Computed values

[r²SCAN] PdSbSe (P213): plasma frequency anisotropy ωp,mid/ωp,max along the principal axes = 1, fraction of incident solar radiation absorbed by a flat surface = 47 %, T_vis (daylight, 10 nm thick film) = 29 %, plasmonic quality factor −ε1/ε2 at 633 nm = 0.00, 633 nm reflectivity = 47 %, reflectance difference between polarizations at 633 nm = 0 points